Q: What does r2SCAN+U give for CrTi(PO4)3 (space group P1)?
A: The per-atom electron population of the occupied O(2p) states is 4.9 and the O 2p-band center vs. VBM (occupied states) is -3.08 eV.

Q: What does DFT (r2SCAN) give for In3Ga9Al2 (space group Immm)?
A: The per-atom electron population of the occupied Ga(4p) states is 2.0, the Ga 4p-band center vs. EF (occupied states) is -3.99 eV, the per-atom electron population of the occupied Al(3p) states is 1.9 and the Al 3p-band center vs. EF (occupied states) is -4.54 eV.

Q: What does r2SCAN+rVV10 give for BiSbS3 (space group Pnma)?
A: The per-atom electron population of the occupied Bi(6s) states is 2.0, the Bi 6s-band center vs. VBM (occupied states) is -9.97 eV, the per-atom electron population of the occupied Bi(6p) states is 2.2, the per-atom electron population of the occupied Sb(5s) states is 1.9, the Sb 5s-band center vs. VBM (occupied states) is -7.96 eV and the per-atom electron population of the occupied Sb(5p) states is 2.3.

Q: What does DFT (r2SCAN) give for Pd8Cu2Sb (space group C2/m)?
A: The per-atom electron population of the occupied Sb(5p) states is 3.0 and the Sb 5p-band center vs. EF (occupied states) is -4.88 eV.

Task: estimate the DFT (r2SCAN) result for Li6Sr3Nb2O11 (space group Pmma).
Answer: per-atom electron population of the occupied Nb(4d) states 2.6, Nb 4d-band center vs. VBM (occupied states) -3.41 eV, per-atom electron population of the occupied O(2p) states 5.2 and O 2p-band center vs. VBM (occupied states) -1.88 eV

Q: What does DFT (r2SCAN) give for Ca2Au8Sn (space group C2/m)?
A: The per-atom electron population of the occupied Au(5d) states is 9.8, the Au 5d-band center vs. EF (occupied states) is -4.45 eV, the per-atom electron population of the occupied Sn(5s) states is 1.7, the Sn 5s-band center vs. EF (occupied states) is -7.23 eV, the per-atom electron population of the occupied Sn(5p) states is 3.2 and the Sn 5p-band center vs. EF (occupied states) is -2.94 eV.

Task: estimate the DFT (r2SCAN) result for LaAl7 (space group Fm-3m).
Answer: per-atom electron population of the occupied La(5d) states 3.2, La 5d-band center vs. EF (occupied states) -2.65 eV, per-atom electron population of the occupied La(4f) states 0.2, La 4f-band center vs. EF (occupied states) -1.45 eV, per-atom electron population of the occupied Al(3p) states 1.9 and Al 3p-band center vs. EF (occupied states) -3.75 eV

Q: What does DFT (r2SCAN) give for LaNi6Sn6 (space group Immm)?
A: The per-atom electron population of the occupied Sn(5s) states is 1.4, the Sn 5s-band center vs. EF (occupied states) is -7.77 eV, the per-atom electron population of the occupied Sn(5p) states is 2.8 and the Sn 5p-band center vs. EF (occupied states) is -3.69 eV.

Task: estimate the DFT (r2SCAN) result for CaMn4Ge6 (space group I-42m).
Answer: per-atom electron population of the occupied Mn(3d) states 5.8, Mn 3d-band center vs. EF (occupied states) -2.67 eV, per-atom electron population of the occupied Ge(4s) states 1.6, Ge 4s-band center vs. EF (occupied states) -8.68 eV, per-atom electron population of the occupied Ge(4p) states 2.9 and Ge 4p-band center vs. EF (occupied states) -3.28 eV

Q: What does DFT (r2SCAN) give for Co2Ni3Cu (space group P4/mmm)?
A: The per-atom electron population of the occupied Co(3d) states is 7.7, the Co 3d-band center vs. EF (occupied states) is -3.00 eV, the per-atom electron population of the occupied Ni(3d) states is 8.8, the Ni 3d-band center vs. EF (occupied states) is -2.22 eV, the per-atom electron population of the occupied Cu(3d) states is 9.8 and the Cu 3d-band center vs. EF (occupied states) is -3.02 eV.

Task: estimate the r2SCAN+rVV10 result for Rb3Np3SnS8 (space group R-3m).
Answer: per-atom electron population of the occupied Rb(4p) states 6.0, Rb 4p-band center vs. VBM (occupied states) -11.54 eV, per-atom electron population of the occupied Np(6d) states 2.0, per-atom electron population of the occupied Np(5f) states 4.1, Np 5f-band center vs. VBM (occupied states) -0.75 eV and per-atom electron population of the occupied Sn(5s) states 1.5

Task: estimate the DFT (r2SCAN) result for Ba3ScGa2O8 (space group C2/m).
Answer: per-atom electron population of the occupied Ba(5p) states 5.9, Ba 5p-band center vs. VBM (occupied states) -10.54 eV, per-atom electron population of the occupied Sc(3d) states 1.2, Sc 3d-band center vs. VBM (occupied states) -2.17 eV, per-atom electron population of the occupied Ga(4s) states 0.5 and Ga 4s-band center vs. VBM (occupied states) -4.94 eV